First-principles data

SevenNet-l3i5+D3(BJ) (machine-learned potential) gives monoclinic Zn$_2$HfSnO$_6$ (Cm) an isotropic aggregate V$_S$ of 2.535 km s⁻¹ and a Debye temperature from elastic constants of 365.4 K.